Calculated properties

compound, symmetry, case, functional, remark, isotropic ¹³C hyperfine coupling a [MHz], axial ¹³C hyperfine coupling b (A∥ = a + 2b) [MHz]
4H-silicon carbide, -, "Ga_Si–S_C center, 4H polytype, charge 0, spin 1/2, on the hexagonal site of C and the hexagonal site of Si, about C1 symmetry, nucleus: C with 4 Si at 1.84 to 1.89 Å, 1.84 Å from the atom with the most spin", HSE06, "may not be the lowest state of this charge; the cell is far too small for this state; sensitive to the k-mesh; rough, as it's sensitive to the k-mesh", 41.4, -0.66
carbon, "Fd-3m, No. 227", "B_C–S_C center, charge 0, spin 1/2, about Cs symmetry, nucleus: C with 4 C at 1.53 to 1.56 Å, 2.47 Å from the atom with the most spin, mean of 2 alike", r2SCAN on HSE06 geometries, in a test radical the isotropic part was over 25% off the all-electron value, 45.5, 0.83